Within PBEsol on HSE06 geometries, Sb on N's site in β-Si3N4 (space group P63/m) (charge -1, spin 1/2, on the N site with 3 Si at a mean 1.74 Å, about Cs symmetry, nucleus: Si with 4 N at 1.68 to 1.75 Å, 3.1 Å from the atom with the most spin, mean of 2 alike) (remark: this charge is never the stable one; the isotropic part lacks core polarization) is found to have a ²⁹Si isotropic hyperfine coupling constant of -108 MHz and a ²⁹Si anisotropic hyperfine parameter b (with A∥ = a + 2b) of -5.43 MHz.

Within r2SCAN on HSE06 geometries, Al on Si's site next to interstitial Co in diamond cubic Si (space group Fd-3m) (charge 0, spin 1, about C3v symmetry, nucleus: Si with 4 Si at 2.35 to 2.36 Å, 4.53 Å from the atom with the most spin, mean of 3 alike) (remark: the isotropic part lacks core polarization) is found to have a ²⁹Si isotropic hyperfine coupling constant of -4.07 MHz and a ²⁹Si anisotropic hyperfine parameter b (with A∥ = a + 2b) of -0.54 MHz.

Within DD-PBE0 on HSE06 geometries, a substitutional boron impurity at the silicon site in alpha-quartz silicon dioxide (space group P3$_{2}$21) (charge 0, spin 1/2, about C1 symmetry, nucleus: Si with 4 O at 1.61 Å, 4.14 Å from the atom with the most spin) (remark: the isotropic part lacks core polarization) is found to have a ²⁹Si isotropic hyperfine coupling constant of -0.72 MHz and a ²⁹Si anisotropic hyperfine parameter b (with A∥ = a + 2b) of -0.32 MHz.

Within DD-PBE0 on HSE06 geometries, interstitial oxygen complexed with a substitutional boron impurity at the silicon site in 4H-silicon carbide (4H polytype, charge 0, spin 1/2, on the hexagonal site of Si, about C1 symmetry, nucleus: Si with 4 C at 1.82 to 1.89 Å, 1.82 Å from the atom with the most spin, mean of 2 alike) (remark: the isotropic part lacks core polarization) is found to have a ²⁹Si isotropic hyperfine coupling constant of 29.7 MHz and a ²⁹Si anisotropic hyperfine parameter b (with A∥ = a + 2b) of 0.80 MHz.

Within r2SCAN on HSE06 geometries, interstitial hydrogen complexed with a substitutional phosphorus impurity at the silicon site in sinoite (disilicon dinitride oxide) (charge -1, spin 1/2, about C1 symmetry, nucleus: Si with 1 O at 1.62 Å and 3 N at 1.72 to 1.73 Å, 2.74 Å from the atom with the most spin) (remark: this charge is never the stable one; the isotropic part lacks core polarization) is found to have a ²⁹Si isotropic hyperfine coupling constant of -9.86 MHz and a ²⁹Si anisotropic hyperfine parameter b (with A∥ = a + 2b) of -0.89 MHz.

Within HSE06, a silicon–germanium divacancy in zinc-blende GeSi (an ordered alloy, charge -2, spin 1, about Cs symmetry, nucleus: Si with 3 Ge at 2.41 to 2.51 Å, 4.33 Å from the atom with the most spin, mean of 2 alike) (remark: the isotropic part lacks core polarization) is found to have a ²⁹Si isotropic hyperfine coupling constant of -17.0 MHz and a ²⁹Si anisotropic hyperfine parameter b (with A∥ = a + 2b) of -1.36 MHz.